formula; space group; method; remark; magnetic moment [Bohr magnetons per atom]
BaMnO₃ (barium manganese trioxide); P6₃mc; GGA-PBE; in its own antiferromagnetic order; 0.00